the gas-phase ion-pair formation e⁻ + VI3 → VI2⁺ + I⁻ + e⁻ | r²SCAN-D4//ωB97X-D3(BJ) (remark: not checked against measurements) | thermochemical threshold energy at 0 K: 7.60 eV
gas-phase dissociative electron attachment e⁻ + GaMe2I → GaMeI + CH3⁻ | PBE0-D3(BJ)//ωB97X-D3(BJ) (remark: not checked against measurements) | thermochemical threshold energy at 0 K: 3.10 eV
reaction SO<sub>2</sub>(OH)(g) + e⁻ → SO<sub>2</sub>(g) + OH⁻(g) | ωB97M-V//ωB97X-D3(BJ) (remark: not checked against measurements) | thermochemical threshold energy at 0 K: -0.59 eV
electron-induced dipolar dissociation of gaseous InCl<sub>2</sub>(AsH<sub>3</sub>) into Cl⁻ and InCl(AsH<sub>3</sub>)⁺ | r²SCAN-D4//ωB97X-D3(BJ) (remark: not checked against measurements) | thermochemical threshold energy at 0 K: 6.90 eV
the gas-phase dissociative electron attachment e⁻ + TiCl3I → TiCl2I + Cl⁻ | PBE0-D3(BJ)//ωB97X-D3(BJ) (remark: not checked against measurements) | thermochemical threshold energy at 0 K: 0.28 eV
gas-phase dissociative ionization e⁻ + MgMe(OH) → MgMe⁺ + OH + 2 e⁻ | CCSD(T)//ωB97X-D3(BJ) (remark: not checked against measurements) | thermochemical threshold energy at 0 K: 11.42 eV
gas-phase electron-impact dissociative ionization CuCl(CO) + e⁻ → Cl⁺ + Cu(CO) + 2e⁻ | PBE0-D3(BJ)//ωB97X-D3(BJ) (remark: not checked against measurements) | thermochemical threshold energy at 0 K: 17.88 eV
gas-phase dissociative ionization e⁻ + HfCl3(OMe) → HfCl2(OMe) + Cl⁺ + 2 e⁻ | B2GP-PLYP-D3(BJ)//ωB97X-D3(BJ) (remark: not checked against measurements) | thermochemical threshold energy at 0 K: 18.21 eV
the gas-phase dissociative electron attachment e⁻ + P(O)H2 → P(O)H + H⁻ | ωB97M-V//ωB97X-D3(BJ) (remark: not checked against measurements) | thermochemical threshold energy at 0 K: 1.22 eV
EI fragmentation pathway SrO + e⁻ → Sr⁺ + O + 2e⁻ (gas phase) | B2GP-PLYP-D3(BJ)//ωB97X-D3(BJ) (remark: not checked against measurements) | thermochemical threshold energy at 0 K: 9.88 eV
the gas-phase dissociative electron attachment e⁻ + CF3COOH → CF3⁻ + HOCO, parent molecule: trifluoroacetic acid | r²SCAN-D4//ωB97X-D3(BJ) (remark: not checked against measurements) | thermochemical threshold energy at 0 K: 2.08 eV
electron-induced dipolar dissociation of gaseous MoOCl(NH<sub>2</sub>) into O⁻ and MoCl(NH<sub>2</sub>)⁺ | ωB97M-V//ωB97X-D3(BJ) (remark: not checked against measurements; a ground state's spin is unsure) | thermochemical threshold energy at 0 K: 12.62 eV
gas-phase dissociative ionization e⁻ + AlMe2(acac) → AlMe2 + acac⁺ (rearranged) + 2 e⁻, acac: acetylacetonato | ωB97M-V//ωB97X-D3(BJ) (remark: not checked against measurements) | thermochemical threshold energy at 0 K: 14.27 eV
gas-phase dissociative electron attachment e⁻ + SiMe2(OtBu) → SiMe(OtBu)⁻ + CH3 | ωB97M-V//ωB97X-D3(BJ) (remark: not checked against measurements) | thermochemical threshold energy at 0 K: 2.13 eV
the gas-phase dissociative ionization e⁻ + Al(O)H → AlH + O⁺ + 2 e⁻ | ωB97M-V//ωB97X-D3(BJ) (remark: not checked against measurements) | thermochemical threshold energy at 0 K: 18.88 eV
gas-phase dissociative ionization e⁻ + InBr3(NHMe2) → InBr3⁺ + HNMe2 + 2 e⁻ | B2GP-PLYP-D3(BJ)//ωB97X-D3(BJ) (remark: not checked against measurements) | thermochemical threshold energy at 0 K: 11.64 eV
gas-phase dissociative ionization e⁻ + InMe(NH3) → InMe⁺ + NH3 + 2 e⁻ | r²SCAN-D4//ωB97X-D3(BJ) (remark: not checked against measurements) | thermochemical threshold energy at 0 K: 7.62 eV
gas-phase reaction e + MoCl<sub>4</sub>(NH<sub>2</sub>) → NH<sub>2</sub>⁺ + MoCl<sub>4</sub> + 2e | PBE0-D3(BJ)//ωB97X-D3(BJ) (remark: not checked against measurements) | thermochemical threshold energy at 0 K: 13.20 eV
gas-phase dissociative electron attachment e⁻ + Se(SiMe3)Cl → SeCl + SiMe3⁻ | B2GP-PLYP-D3(BJ)//ωB97X-D3(BJ) (remark: not checked against measurements) | thermochemical threshold energy at 0 K: 2.61 eV
gas-phase dissociative ionization e⁻ + InCl2(OPh) → InCl(OPh)⁺ (rearranged) + Cl + 2 e⁻ | B2GP-PLYP-D3(BJ)//ωB97X-D3(BJ) (remark: not checked against measurements) | thermochemical threshold energy at 0 K: 11.11 eV
gas-phase dissociative ionization e⁻ + NEtMe → NEt⁺ (rearranged) + CH3 + 2 e⁻, parent molecule: ethylmethylaminyl radical | B2GP-PLYP-D3(BJ)//ωB97X-D3(BJ) (remark: not checked against measurements) | thermochemical threshold energy at 0 K: 9.94 eV
gas-phase ion-pair formation e⁻ + Ni(EtCp)(OH) → Ni(EtCp)⁺ + OH⁻ + e⁻ | B2GP-PLYP-D3(BJ)//ωB97X-D3(BJ) (remark: not checked against measurements; a ground state's spin is unsure) | thermochemical threshold energy at 0 K: 9.01 eV
gas-phase dissociative ionization e⁻ + RhCp(CO)(NMe3) → RhCp(NMe3) + CO⁺ + 2 e⁻ | PBE0-D3(BJ)//ωB97X-D3(BJ) (remark: not checked against measurements) | thermochemical threshold energy at 0 K: 16.28 eV
dissociative attachment process e + RhFCl → F + RhCl⁻ in the gas phase | B2GP-PLYP-D3(BJ)//ωB97X-D3(BJ) (remark: not checked against measurements) | thermochemical threshold energy at 0 K: 2.49 eV
HfF<sub>3</sub>(NH<sub>3</sub>)⁺ + F + 2e⁻ channel in electron ionization of gaseous HfF<sub>4</sub>(NH<sub>3</sub>) | CCSD(T)//ωB97X-D3(BJ) (remark: not checked against measurements) | thermochemical threshold energy at 0 K: 12.93 eV
electron-impact ion-pair formation of Cd⁺ and Cl⁻ from gas-phase CdCl | PBE0-D3(BJ)//ωB97X-D3(BJ) (remark: not checked against measurements) | thermochemical threshold energy at 0 K: 7.26 eV
the gas-phase ion-pair formation e⁻ + AsH2(NHtBu) → AsH2⁻ + NHtBu⁺ (rearranged) + e⁻ | ωB97M-V//ωB97X-D3(BJ) (remark: not checked against measurements) | thermochemical threshold energy at 0 K: 6.22 eV
gas-phase dissociative electron attachment e⁻ + ZrCl4(SMe2) → ZrCl4⁻ + Me2S | PBE0-D3(BJ)//ωB97X-D3(BJ) (remark: not checked against measurements) | thermochemical threshold energy at 0 K: -0.78 eV
gas-phase electron-impact dissociative ionization GaF<sub>2</sub>Cl + e⁻ → F⁺ + GaFCl + 2e⁻ | PBE0-D3(BJ)//ωB97X-D3(BJ) (remark: not checked against measurements) | thermochemical threshold energy at 0 K: 22.41 eV
gas-phase dissociative electron attachment e⁻ + PCl2(OtBu) → PCl2⁻ + OtBu | r²SCAN-D4//ωB97X-D3(BJ) (remark: not checked against measurements) | thermochemical threshold energy at 0 K: 2.00 eV
gas-phase dissociative ionization e⁻ + BF3(SMe2) → BF3⁺ + Me2S + 2 e⁻ | r²SCAN-D4//ωB97X-D3(BJ) (remark: not checked against measurements) | thermochemical threshold energy at 0 K: 15.31 eV
gas-phase dissociative ionization e⁻ + AlMe2(OEt) → AlMe2 + OEt⁺ (rearranged) + 2 e⁻ | ωB97M-V//ωB97X-D3(BJ) (remark: not checked against measurements) | thermochemical threshold energy at 0 K: 11.30 eV